DFT results

F6NO2Pd (space group Cmmm) by vdW-DF-C09 -> density of states within about 0.2 eV of the Fermi energy 0.700 states/eV per atom, spin polarisation of the electronic states near the Fermi level -45.61 %, maximum spin magnetic moment on a single atom 0.313 μ_B
C10H14O4Pt (space group P-1) by HSE06+D3 -> calculated minimum vertical band gap 3.762 eV, directionally averaged hole effective mass (harmonic mean) 2.244 mₑ
Mo3Nb3W2 (space group Immm), +1% (001) biaxial strain by HSE -> volume per atom 16 Å³/atom
Fe4V3 (space group I4/mmm) by MACE-MPA-0 (machine-learned potential) -> elastic modulus C44 92.73 GPa, Poisson's ratio ν_H in the Hill approximation 0.297, longitudinal wave speed c_L in a polycrystal 6.205 km/s, aggregate shear-wave velocity V_S 3.336 km/s, Debye temperature from elastic constants 481.8 K
C4H12F4O2Te2Sn2 (space group P-1) by r2SCAN+D3(BJ) -> directionally averaged hole effective mass (harmonic mean) 3.923 mₑ
Co7CuNi2 (space group P3m1), uniaxial ε_[0001] = -3.6%, ε_⊥ = 0 by CHGNet 0.3.0 (machine-learned potential) -> strain energy per atom 11.02 meV atom⁻¹, uniaxial normal stress (compression negative) -10.20 GPa
Ba2CdO3 (space group I4/mmm) by vdW-DF-C09 (remark: doubtful) -> directionally averaged hole effective mass (harmonic mean) 0.964 mₑ
Al2AsIn2Sb3 (space group Fmm2) by BEEF-vdW -> formation energy from the elements -0.2 eV atom⁻¹
Cd3SeSn2Te4 (space group Cm) by GW (G0W0 from r2SCAN) -> calculated E_gap 1.3 eV
In4N2PSb (space group Amm2) by PET-MAD-S 1.6 (machine-learned potential) -> formation energy from the elements 0.1 eV atom⁻¹
Sc4GeAsTe2 (space group P2/m) by HSE -> calculated E_gap 0.0 eV
GeSe2Sn (space group C2/m) by SCAN+rVV10 -> energy difference ΔE with respect to the C2/m ordered configuration -3.516 meV atom⁻¹
CaAgGa3 (space group I4mm) by PET-OMat-S (machine-learned potential) -> bulk modulus B 53 GPa
Li8Zn (space group I4/mmm) by DFT-LDA (remark: doubtful: the k-mesh, or the interpolation on it, may be too coarse) -> density of states within about 0.2 eV of the Fermi energy 0.419 states/eV per atom
C7H5F2NO (space group P21) by DD-r2SCANH -> calculated minimum vertical band gap 6.911 eV
SSe3Sn5Te (space group I4mm), -2% axial strain in the [001] direction by HSE -> strain energy per atom 3.005 meV atom⁻¹, uniaxial normal stress (compression negative) -1.802 GPa